| crystal | space group | system | theory | bulk modulus B [GPa] |
|---|---|---|---|---|
| AlTl$_{8}$ | I4/mmm, tetragonal | at the lattice parameters of In$_{8}$Al | r2SCAN meta-GGA | 63 |
| BaAg2IrF8 | P2/m | - | SevenNet-0 (machine-learned potential) | 31 |
| MoPb$_{3}$O$_{6}$ | C2/m, monoclinic | - | PET-OMAD-S (machine-learned potential) | 83 |
| Pt$_{3}$Ta | Pmmn, orthorhombic | - | DFT (PBEsol) | 293 |
| CuCd$_{7}$ | Fmmm, orthorhombic | at the lattice parameters of Ag$_{7}$Cu | PET-OMat-S (machine-learned potential) | 140 |
| Sn$_{3}$SeTe$_{2}$ | P-3m1, trigonal | - | PET-OMAD-S (machine-learned potential) | 46 |
| Cs2KSnOF5 | I4mm | - | SevenNet-l3i5+D3(BJ) (machine-learned potential) | 30 |
| AlScAgLiSe$_{4}$ | Aem2, orthorhombic | - | PET-MAD-S 1.6 (machine-learned potential) | 40 |